DFT results

SnTi$_3$Hf$_3$ (space group P6$_3$/m) by r2SCAN → net magnetization 0.018 T, spin polarization at the Fermi level 7 %